Computed values

When an added Ge atom (bonded to 3 N at 1.80 to 1.81 Å; 1.3 Å into the GaN from the interface at the Ga face (0001) of GaN) at a Ga dangling bond (backed by three N) with Ge in place of the Ga (charge +2; 1.3 Å into the GaN from the interface at the Ga face (0001) of GaN) in a stack of Al2SiO5 on GaN(0001) is calculated with HSE06 ΔSCF (remark: atoms' shifts narrowly missed their lab check; one small model of the interface), the solid-minus-gas difference in germanium 2p binding energy, taken from the top of the GaN valence band for the solid and from the vacuum level for GeH4 gas is -5.76 eV.